With PET-OMAD-S (machine-learned potential), we obtain for RuMoTi₂ (space group Fm-3m) a polycrystalline longitudinal sound velocity of 5.593 km/s, a polycrystalline transverse sound velocity of 2.572 km/s and a Debye temperature derived from elastic moduli of 352.8 K. With DFT-PBEsol, we obtain for ordered Sr₀.₅Ca₀.₅NiAgSi₂ (space group C222) a polycrystalline longitudinal sound velocity of 5.452 km/s, a polycrystalline transverse sound velocity of 2.935 km/s and a Debye temperature derived from elastic moduli of 377.7 K. Calculations on Sr2MgCd3In2Sn2 (space group C2) with DFT-r2SCAN yield a polycrystalline longitudinal sound velocity of 3.641 km/s, a polycrystalline transverse sound velocity of 2.095 km/s and a Debye temperature derived from elastic moduli of 229.1 K. With DFT-PBEsol, we obtain for Sc₂La₃P₄As (space group Immm) a polycrystalline longitudinal sound velocity of 5.346 km/s, a polycrystalline transverse sound velocity of 3.055 km/s and a Debye temperature derived from elastic moduli of 351.8 K. Calculations on Na₂KSb (space group Fm-3m) with PET-OMat-S (machine-learned potential) yield a polycrystalline longitudinal sound velocity of 3.365 km/s, a polycrystalline transverse sound velocity of 1.961 km/s and a Debye temperature derived from elastic moduli of 209.0 K. Calculations on Ru₄NbSc (space group F-43m) with PET-OMat-S (machine-learned potential) yield a polycrystalline longitudinal sound velocity of 5.730 km/s, a polycrystalline transverse sound velocity of 2.642 km/s and a Debye temperature derived from elastic moduli of 351.6 K. With MACE-MPA-0 (machine-learned potential), we obtain for ZnY3C (space group Pm-3m) a polycrystalline longitudinal sound velocity of 5.064 km/s, a polycrystalline transverse sound velocity of 2.991 km/s and a Debye temperature derived from elastic moduli of 346.1 K. Calculations on ordered Mn₃Al₀.₅Ga₀.₅N (space group Fm-3m) with PET-OMat-S (machine-learned potential) yield a polycrystalline longitudinal sound velocity of 6.320 km/s, a polycrystalline transverse sound velocity of 3.378 km/s and a Debye temperature derived from elastic moduli of 508.6 K. With DFT-PBEsol, we obtain for Nb3WMo6 (space group Amm2) (remark: doubtful: it relaxed to a cell whose proportions differ from the given one's by over 8%) a polycrystalline longitudinal sound velocity of 6.134 km/s, a polycrystalline transverse sound velocity of 3.239 km/s and a Debye temperature derived from elastic moduli of 428.4 K. With DFT-PBEsol, we obtain for ordered Pd₂Ag₂Al₀.₅Ga₀.₅ (space group Cmmm) a polycrystalline longitudinal sound velocity of 4.564 km/s, a polycrystalline transverse sound velocity of 2.229 km/s and a Debye temperature derived from elastic moduli of 301.2 K. With PET-OMAD-S (machine-learned potential), we obtain for SnPtScLi (space group F-43m) a polycrystalline longitudinal sound velocity of 4.411 km/s, a polycrystalline transverse sound velocity of 2.374 km/s and a Debye temperature derived from elastic moduli of 308.6 K. With DFT-PBEsol, we obtain for ScSb₂SeS₃Br (space group Cm) a polycrystalline longitudinal sound velocity of 3.482 km/s, a polycrystalline transverse sound velocity of 2.055 km/s and a Debye temperature derived from elastic moduli of 236.3 K. With SevenNet-0 (machine-learned potential), we obtain for Ba4O3F (space group Pm-3m) a polycrystalline longitudinal sound velocity of 4.042 km/s, a polycrystalline transverse sound velocity of 2.158 km/s and a Debye temperature derived from elastic moduli of 253.1 K. Calculations on RuVAs (space group F-43m) with DFT-PBEsol yield a polycrystalline longitudinal sound velocity of 5.891 km/s, a polycrystalline transverse sound velocity of 2.686 km/s and a Debye temperature derived from elastic moduli of 360.6 K. Calculations on La₃Ag₂Mg₄Ca₃ (space group Imm2) with DFT-PBEsol yield a polycrystalline longitudinal sound velocity of 3.910 km/s, a polycrystalline transverse sound velocity of 2.177 km/s and a Debye temperature derived from elastic moduli of 237.2 K. Calculations on AlInBeTe₂Se₂ (space group C2) with DFT-r2SCAN yield a polycrystalline longitudinal sound velocity of 3.881 km/s, a polycrystalline transverse sound velocity of 2.219 km/s and a Debye temperature derived from elastic moduli of 242.8 K.